hafnium nitride in Fm-3m, interstitial chlorine atom (Cl_i), most stable site, Cl takes a site of N and pushes that atom out, Cl next to 4 N and 6 Hf, host N displaced off the lattice sites by DFT (r2SCAN) => vibrational energy ħω of Cl in the fixed host (lowest of three modes) 44 meV, vibrational energy ħω of Cl in the fixed host (middle of three modes) 44 meV, vibrational energy ħω of Cl in the fixed host (highest of three modes) 48 meV
Ni2Si in Pnma, Cl migration by the interstitial mechanism, at the highest saddle for diffusion in three dimensions, Cl next to 5 Ni and 2 Si, host Ni displaced off the lattice sites by DFT (r2SCAN) => vibrational energy ħω of Cl in the fixed host (lower of two modes across the path) 45 meV, vibrational energy ħω of Cl in the fixed host (higher of two modes across the path) 53 meV